{"compound": "Li2MnN2", "space_group": "P-3m1", "system": "C substituting for N, 1 in 18", "method": "PBEsol", "net spin moment of the cell [μB]": 26, "largest spin moment on one atom [μB]": 2.463}
{"compound": "Cs2PtCl6", "space_group": "Fm-3m, cubic", "system": "neutral cesium-site vacancy (V_Cs), supercell size: 36 atoms", "method": "r²SCAN+D3(BJ)", "net spin moment of the cell [μB]": 1, "largest spin moment on one atom [μB]": 0.090}
{"compound": "BeCd2HgSe4", "space_group": "Pmm2, orthorhombic", "system": "bismuth-on-selenium substitution (Bi_Se) (next to 2 Be and 2 Cd), 1 out of 16", "method": "PBEsol", "net spin moment of the cell [μB]": 0.990, "largest spin moment on one atom [μB]": 0.263}
{"compound": "ordered Mg0.5Zn0.5GeO3", "space_group": "R3, rhombohedral", "system": "neutral germanium-site vacancy (V_Ge) (site 1 of 2), supercell size: 40 atoms", "method": "PBE", "net spin moment of the cell [μB]": 4.001, "largest spin moment on one atom [μB]": 0.461}
{"compound": "Sc2AlN3", "space_group": "P-3m1", "system": "neutral Sc vacancy (site 3 of 3), 48-atom cell", "method": "PBE", "remark": "doubtful: the moment doesn't fit the electron count, so bands are partly filled on this k-mesh", "net spin moment of the cell [μB]": 1.787, "largest spin moment on one atom [μB]": 0.191}
{"compound": "MnNiTi2O6", "space_group": "R3, rhombohedral", "system": "neutral nickel on the manganese site (Ni_Mn), supercell size: 40 atoms", "method": "PBE", "net spin moment of the cell [μB]": 9.001, "largest spin moment on one atom [μB]": 4.225}
{"compound": "ordered Ba0.5Sr0.5HfO3", "space_group": "Cmmm, orthorhombic", "system": "neutral strontium interstitial (Sr_i), supercell size: 30 atoms", "method": "PBE", "remark": "doubtful", "net spin moment of the cell [μB]": 0.222, "largest spin moment on one atom [μB]": 0.035}
{"compound": "Ba2SrTi3O9", "space_group": "Pm, monoclinic", "system": "scandium-on-titanium substitution (Sc_Ti) (site 1 of 2), 1 out of 6", "method": "PBEsol", "remark": "doubtful", "net spin moment of the cell [μB]": 0.473, "largest spin moment on one atom [μB]": 0.055}
{"compound": "ZnGa2S4", "system": "copper-on-zinc substitution (Cu_Zn) in a sheet, 1 out of 4", "method": "r²SCAN+D4", "remark": "doubtful", "net spin moment of the cell [μB]": 1, "largest spin moment on one atom [μB]": 0.390}
{"compound": "ordered In0.75Ga0.25Te0.5Se0.5", "space_group": "P3m1, trigonal", "system": "cadmium-on-indium substitution (Cd_In) (next to 1 In and 3 Te), 1 out of 12", "method": "PBE+D3(BJ)", "remark": "doubtful", "net spin moment of the cell [μB]": 0.216, "largest spin moment on one atom [μB]": 0.007}
{"compound": "CaMg4Y", "space_group": "F-43m, cubic", "system": "manganese-on-magnesium substitution (Mn_Mg), 1 out of 16", "method": "optB88-vdW", "remark": "doubtful", "net spin moment of the cell [μB]": 3.966}
{"compound": "LiAgTa2O6", "space_group": "R3, rhombohedral", "system": "neutral silver-site vacancy (V_Ag), supercell size: 40 atoms", "method": "PBE", "net spin moment of the cell [μB]": 1, "largest spin moment on one atom [μB]": 0.146}
{"compound": "ordered In0.5Ga0.5Se0.5Te0.5", "space_group": "P-6m2, hexagonal", "system": "germanium-on-gallium substitution (Ge_Ga), -0.5% biaxial strain in the (0001) plane (indexed on the ordered cell), 1 in 8", "method": "PBE+D3(BJ)", "remark": "doubtful: the moment doesn't fit the electron count, so bands are partly filled on this k-mesh", "net spin moment of the cell [μB]": 0.667, "largest spin moment on one atom [μB]": 0.078}
{"compound": "wurtzite ZnO", "system": "nitrogen-on-oxygen substitution (N_O), x_N = 12.5%", "method": "r²SCAN", "remark": "doubtful", "net spin moment of the cell [μB]": 1}
{"compound": "ordered In0.5Ga0.5P0.5As0.5", "space_group": "P1, triclinic", "system": "neutral arsenic-site vacancy (V_As) (site 3 of 3), supercell size: 24 atoms", "method": "PBE+D3(BJ)", "remark": "doubtful", "net spin moment of the cell [μB]": 0.203, "largest spin moment on one atom [μB]": 0.072}
{"compound": "ordered Al0.25Ga0.75P", "space_group": "P-43m, cubic", "system": "nickel-on-gallium substitution (Ni_Ga), 1 out of 12", "method": "r²SCAN", "net spin moment of the cell [μB]": 3, "largest spin moment on one atom [μB]": 1.267}
{"compound": "ordered GaSe0.625S0.375", "space_group": "P3m1, trigonal", "system": "silicon-on-gallium substitution (Si_Ga) (site 5 of 8), x_Si = 12.5%", "method": "LDA", "remark": "doubtful", "net spin moment of the cell [μB]": 0.096, "largest spin moment on one atom [μB]": 0.012}
{"compound": "Sn3PtS7Se", "space_group": "R3m", "system": "As substituting for Se, 1 in 4", "method": "PBE", "net spin moment of the cell [μB]": 0.999, "largest spin moment on one atom [μB]": 0.479}
{"compound": "AgHF2", "space_group": "R-3m", "system": "S substituting for F, 1 in 16", "method": "r²SCAN", "net spin moment of the cell [μB]": 1, "largest spin moment on one atom [μB]": 0.147}
{"compound": "ordered Ta1.5Nb0.5O5", "space_group": "Pm, monoclinic", "system": "nitrogen-on-oxygen substitution (N_O) (site 8 of 10), x_N = 10%", "method": "AM05", "remark": "doubtful: the moment doesn't fit the electron count, so bands are partly filled on this k-mesh", "net spin moment of the cell [μB]": 0.661, "largest spin moment on one atom [μB]": 0.365}
{"compound": "cubic perovskite KMgH3", "system": "neutral hydrogen-site vacancy (V_H), supercell size: 40 atoms", "method": "PBE+D3", "remark": "doubtful", "net spin moment of the cell [μB]": 0.000, "largest spin moment on one atom [μB]": 0.000}
{"compound": "ordered In0.75Ga0.25Se0.5S0.5", "space_group": "P3m1, trigonal", "system": "chlorine-on-selenium substitution (Cl_Se) (next to 3 Ga), biaxial ε∥ = -3% on (0001), 12.5% Cl", "method": "PBE+D3(BJ)", "remark": "doubtful: the moment doesn't fit the electron count, so bands are partly filled on this k-mesh", "net spin moment of the cell [μB]": 0.556, "largest spin moment on one atom [μB]": 0.060}
{"compound": "SnPtS2Se2", "space_group": "P3m1, trigonal", "system": "nitrogen-on-sulfur substitution (N_S) (next to 3 Pt), 1 out of 8", "method": "LDA", "remark": "doubtful: the moment doesn't fit the electron count, so bands are partly filled on this k-mesh", "net spin moment of the cell [μB]": 0.888, "largest spin moment on one atom [μB]": 0.599}
{"compound": "BaSrTi2O6", "space_group": "P4/mmm", "system": "neutral O vacancy (site 1 of 3), 30-atom cell", "method": "PBE", "remark": "doubtful: the moment doesn't fit the electron count, so bands are partly filled on this k-mesh", "net spin moment of the cell [μB]": 0.949, "largest spin moment on one atom [μB]": 0.115}